Simulation summary

According to rev-vdW-DF2, the reaction Ru(tmm)(CO)3* + O* → Ru(tmm)(CO)2* + CO2* on Ru(0001) precovered with 10.1 O per nm² (1.59 nm² cell, tmm: trimethylenemethane) (remark: the barrier may be far too high, as the path may not begin at the reactant's lowest pose; the barrier may be too low, as DFT didn't follow the whole path; DFT didn't follow the whole path) has a Ru-C distance in the transition state (breaking bond) of 3.06 Å, a C-O distance in the transition state (forming bond) of 1.29 Å, a magnitude of the transition state's imaginary frequency (rigid slab) of 176 cm-1, a net Bader charge on the adsorbate in the transition state of -0.36 e and a zero-point correction to the forward barrier of 0.00 eV.
At the rev-vdW-DF2 level, the reaction Ru(EtCp)* → Ru* + (EtCp)* on Ru/Si-terminated CsCl-type RuSi(110) shows a Ru-C distance in the transition state (breaking bond) of 2.62 Å, a magnitude of the transition state's imaginary frequency (rigid slab) of 72 cm-1, a net Bader charge on the adsorbate in the transition state of -0.83 e and a zero-point correction to the forward barrier of -0.07 eV.